Computed values

According to PBE0@PBE, Li4SrP2 (space group R-3m) has a calculated band gap of 2.31 eV.

According to HSE06, ordered GeTe₀.₅S₀.₅ (space group Pm, #6) (remark: doubtful) has a calculated band gap of 0.77 eV.

At the r2SCAN level, a (110)-oriented surface of B2 YMg (16.1 Å thick layer) shows a calculated band gap of 0.00 eV.

According to HSE06@PBE, a (001)-oriented surface of rock salt sodium fluoride (space group Fm3̄m, #225) (9.4 Å thick layer) has a calculated band gap of 7.66 eV. Experiment gives bulk NaF (NaCl structure, Fm-3m) a band gap of 11.6 eV.